* TlPuBr₆ (space group R3̄, rhombohedral): HSE06 hybrid DFT calculated min. direct gap 1.45 eV
* RbKNaBi (space group P6₃mc, hexagonal): r²SCAN+rVV10 in-plane (ab) electron effective mass 0.10 mₑ, electron effective mass me* along the c direction 0.14 mₑ
* Rb₄CaU₃S₁₂ (space group Im3̄m, cubic): r²SCAN + spin-orbit coupling split-off energy Δso 0.046 eV, valence-band spin splitting 0.00 meV, linear spin-splitting coefficient for holes 0.00 eV Å, CB spin splitting 0.00 meV, coefficient α of the linear-in-k spin splitting in the conduction band 0.00 eV Å
* Ca₃Ru (space group Cmcm, orthorhombic): r²SCAN+rVV10 lightness in the CIE L*a*b* color space 81, a* (CIELAB colour) 1, b* 4, colour coordinate C* (CIELAB) 4
* RbLiZnCl4 (space group P21/m): r²SCAN+rVV10 shifted to the HSE06 gap direct absorption edge (α = 1 μm⁻¹) 5.97 eV, calculated excess of the optical onset over the energy gap 0.15 eV, direct absorption edge (α = 10 μm⁻¹) 6.73 eV, linear absorption coefficient (direct transitions, 589 nm) 0.00 per μm, ideal PCE at 0.5 μm absorber thickness (direct transitions only) 0.0 %
* V₅RhPd₄ (space group P4/mmm, tetragonal): r2SCAN meta-GGA partial DOS of V 3d states at EF per eV and V atom 1.12, partial DOS of Rh 4d states at EF per eV and Rh atom 0.26, partial DOS of Pd 4d states at EF per eV and Pd atom 0.33
* Y₂FeNi (space group Amm2, orthorhombic): r2SCAN meta-GGA average volume per atom 21.3 Å³ per atom
* LaZnAsO (space group R3̄m, rhombohedral): r2SCAN meta-GGA C11 165 GPa, C12 60.4 GPa, C13 49.8 GPa, C33 161 GPa, C44 39.7 GPa, C14 3.2 GPa
* Cu₂AuGeS₄ (space group I4̄2m, tetragonal): r2SCAN meta-GGA Cu-site Vzz -0.80 ×10²¹ V/m², asymmetry parameter η of the Cu EFG tensor 0.00, magnitude of CQ(Cu) 4.28 MHz, highest Cu NQR frequency 2.14 MHz, Ge-site Vzz -1.15 ×10²¹ V/m², asymmetry parameter η of the Ge EFG tensor 0.00
* CaSnSb2 (space group I4/mcm): r²SCAN+rVV10 reflectivity (450 nm) 53 %, reflectivity (550 nm) 54 %, reflectivity (633 nm) 52 %, reflectivity (650 nm) 52 %
* CaSnGe2O6 (space group C2/c): r2SCAN meta-GGA number of electrons in occupied 4p states per Ge atom 1.0, VBM-referenced center of mass of the occupied Ge 4p partial DOS -5.98 eV, number of electrons in occupied 2p states per O atom 5.1, VBM-referenced center of mass of the occupied O 2p partial DOS -4.29 eV
* Cs2Fe(SO4)2·6H2O (space group P21/c): r²SCAN+U slope of Eg versus pressure -36.8 meV/GPa, calculated band gap volume deformation potential 0.94 eV, calculated logarithmic volume derivative of the minimum direct bandgap 0.94 eV, logarithmic volume derivative of the magnetic moment 0.00, bulk modulus −V(∂P/∂V) 25.5 GPa